When Dy2NiMnO6 (P21/c) is calculated with r2SCAN+U, the rms displacement along one axis at 298 K (Dy) is 0.064 Å, the rms displacement along one axis at 298 K (Ni) is 0.060 Å, the rms displacement along one axis at 298 K (Mn) is 0.053 Å and the rms displacement along one axis at 298 K (O) is 0.072 Å.
We ran r2SCAN+rVV10 on ordered Mg₀.₈Cd₀.₂Se (P3m1) and found that its highest phonon frequency is 338 cm-1, its highest longitudinal phonon frequency at gamma is 338 cm-1, its mean phonon frequency is 178 cm-1, its Debye temperature of the mean phonon frequency is 341 K, its widest phonon gap is 61 cm-1 and its zero point energy is 33.1 meV/atom.
We ran r2SCAN on dysprosium arsenate (I4₁/amd) and found that its static dielectric constant is 9.2.
When ordered ZnTe₀.₈Se₀.₂ (P3m1) is calculated with r2SCAN and r2SCAN+rVV10, the highest polar longitudinal frequency is 232 cm-1.
We ran r2SCAN on titanium trialuminide (I4/mmm) and found that its thermal pressure at 300 K (a) is 3.4 MPa/K, its thermal pressure at 300 K (b) is 3.4 MPa/K and its thermal pressure at 300 K (c) is 3.6 MPa/K.
We ran r2SCAN on praseodymium orthotantalate (P2₁/c) (at 300 K) and found that its median free path (heat carriers) is 9.6 nm, its median speed (heat carriers) is 2.5 km/s and its median lifetime (heat carriers) is 3.7 ps.
We ran r2SCAN+U on Sc3CrO6 (R-3) and found that its vibrational free energy (50 K) is 72 meV/atom, its vibrational free energy (100 K) is 72 meV/atom, its vibrational free energy (200 K) is 66 meV/atom, its vibrational free energy (298 K) is 54 meV/atom, its vibrational free energy (600 K) is -18 meV/atom and its vibrational free energy (1000 K) is -169 meV/atom.
When mobile holes (h⁺) in Sr₂TaO₃N (Cmcm) is calculated with HSE06+SOC, the Seebeck coefficient at 600 K (doping 1e+18 per cm³) is 592 μV/K, the Seebeck coefficient at 600 K (doping 1e+19 per cm³) is 394 μV/K, the Seebeck coefficient at 600 K (doping 1e+20 per cm³) is 197 μV/K and the Seebeck coefficient at 600 K (doping 1e+21 per cm³) is 41 μV/K.
When CsAgO (I4/mmm) is calculated with r2SCAN and r2SCAN+rVV10, the static dielectric constant is 6.8.
We ran r2SCAN+rVV10 and r2SCAN on SrMg₂Sb₂ (P3̄m1) and found that its strongest infrared line is 221 cm-1, its strongest infrared line's intensity is 773 km/mol, its total infrared intensity is 1347 km/mol and its highest polar longitudinal frequency is 265 cm-1.
We ran r2SCAN+U and HSE06 on ZnCrSF₅ (P1) (remark: signs depend on the cell's orientation) and found that its piezoelectric stress coefficient (e31) is -0.10 C/m², its piezoelectric stress coefficient (e32) is -0.10 C/m², its piezoelectric stress coefficient (e33) is -0.27 C/m², its piezoelectric stress coefficient (e34) is -0.06 C/m², its piezoelectric stress coefficient (e35) is 0.06 C/m² and its piezoelectric stress coefficient (e36) is 0.02 C/m².
We ran r2SCAN on magnesium hydrogen sulfate (P2₁/c) and found that its electronic permittivity is 2.30, its ionic permittivity is 2.32, its refractive index is 1.52, its birefringence is 0.049, its reflectance below the gap is 0.042 and its electronic polarisability is 10.5 Å³ per formula unit.
When mobile holes (h⁺) in yavapaiite-type BaZr(PO₄)₂ is calculated with r2SCAN+SOC, the highest power factor over relaxation time (300 K) is 15 ×10¹⁰ W/(m K² s), the highest power factor over relaxation time (600 K) is 25 ×10¹⁰ W/(m K² s) and the highest power factor over relaxation time (900 K) is 28 ×10¹⁰ W/(m K² s).
We ran r2SCAN on Ti₃Ta₂C₄ (C2/m) and found that its formation energy is -0.89 eV/atom.
When electron transport in CsNaSe (P4/nmm) is calculated with r2SCAN+SOC, the highest power factor over relaxation time (300 K) is 4.6 ×10¹⁰ W/(m K² s), the highest power factor over relaxation time (600 K) is 15 ×10¹⁰ W/(m K² s) and the highest power factor over relaxation time (900 K) is 26 ×10¹⁰ W/(m K² s).
We ran r2SCAN+SOC on electron transport in CsTmS₂ (R3̄m) and found that its Seebeck coefficient at 300 K (doping 1e+18 per cm³) is -509 μV/K, its Seebeck coefficient at 300 K (doping 1e+19 per cm³) is -313 μV/K, its Seebeck coefficient at 300 K (doping 1e+20 per cm³) is -135 μV/K and its Seebeck coefficient at 300 K (doping 1e+21 per cm³) is -35 μV/K.